Calculated properties

Q: What does DFT-HSE06 give for a neutral scandium-site vacancy (next to 4 S and 2 Se) in Sc₄SeS₃ (Pm3̄m, No. 221) (32-atom cell)?
A: The D(E) averaged from about 0.4 eV below to about 0.4 eV above E_F is 0.413 states/eV per atom.

Q: What does DFT (LDA) give for a lanthanum-on-yttrium substitution (site 3 of 3) in Zn₃Y₂Mg (P3̄m1, No. 164) (1 in 12) (remark: doubtful: it includes the strain energy of another functional's geometry)?
A: The energy of substitution is 0.3 eV.

Task: estimate the DFT-r2SCAN result for the (010) face of AlInBSb₃ (Imm2, No. 44) (8.3 Å film).
Answer: mean nearest-neighbour (NN) spacing 2.513 Å, slab thickness d between the centres of the outermost atoms 6.768 Å and minimum nearest-neighbour distance 2.260 Å

Q: What does rVV10 give for Zr₃HfSTe₇ (P3m1, No. 156)?
A: The D(E) averaged from about 0.4 eV below to about 0.4 eV above E_F is 0.319 states/eV per atom.

Task: estimate the HSE03 result for the (110) surface of Ti3CuZn2 (P4/mmm) (5.9 Å film).
Answer: vacuum work function 3.8 eV

Q: What does DFT-r2SCAN give for a chromium-on-iron substitution (next to 4 Co, 4 Fe, 2 Ni and 2 Pt) in Ni₂PtCoFe₄ (Pmm2, No. 25) (1 in 16) (remark: doubtful)?
A: The total spin moment m_s of the cell is 54.78 μ_B and the largest local magnetic moment (spin contribution) is 3.160 μ_B.

Task: estimate the MS-PBEl result for AuNbTa₄ (Amm2, No. 38) (remark: doubtful: it includes the strain energy of another functional's geometry).
Answer: enthalpy of mixing ΔH_mix from the Cmmm end members Nb₅Au and Ta₅Au -7.635 meV/atom

Task: estimate the DFT-PBEsol result for a copper-on-manganese substitution in Co₂MnGe (Fm3̄m, No. 225) (1 in 8).
Answer: D(E) averaged from about 0.4 eV below to about 0.4 eV above E_F 0.530 states/eV per atom, near-E_F spin polarization 37.53 %, total spin moment m_s of the cell 34.3 μ_B and largest local magnetic moment (spin contribution) 2.932 μ_B

Q: What does DFT-r2SCAN give for Ag4Cu3 (C2/m)?
A: The atomic volume is 15 Å³/atom.

Task: estimate the BEEF-vdW result for Ge₂SbS₃ (P1̄, No. 2).
Answer: D(E) averaged from about 0.4 eV below to about 0.4 eV above E_F 0.194 states/eV per atom

Q: What does PBEsol+D3(BJ) give for the (112̄0) face of Al₄GaAsSb₄ (R3m, No. 160) (4.3 Å film)?
A: The VBM depth below vacuum is 5.1 eV.

Task: estimate the DFT-r2SCAN result for the (100) face of Mo₁₃V₂ (P1̄, No. 2) (10.2 Å film).
Answer: mean nearest-neighbour (NN) spacing 2.570 Å, slab thickness d between the centres of the outermost atoms 9.404 Å and minimum nearest-neighbour distance 2.470 Å

Q: What does DFT-HSE06 give for the (100) surface of NbAsO5 (P4/n) (13.2 Å film)?
A: The mean nearest-neighbour (NN) spacing is 1.693 Å, the slab thickness d between the centres of the outermost atoms is 13.05 Å and the minimum nearest-neighbour distance is 1.598 Å.

Q: What does DFT (LDA) give for a two-dimensional crystal of SrO₄Cl₂?
A: The VBM depth below vacuum is 5.0 eV.

Q: What does HSE12 give for a lead-on-gallium substitution in Ga₂NiRh₃ (P4/mmm, No. 123) (1 in 8) (remark: doubtful: the cell isn't fully relaxed)?
A: The D(E) averaged from about 0.4 eV below to about 0.4 eV above E_F is 0.218 states/eV per atom, the near-E_F spin polarization is -35.25 %, the total spin moment m_s of the cell is 6.858 μ_B and the largest local magnetic moment (spin contribution) is 1.474 μ_B.

Q: What does DFT-HSE06 give for Hg₄Mg₄RbCsAs₆ (Fmmm, No. 69)?
A: The formation energy is -0.4 eV atom⁻¹.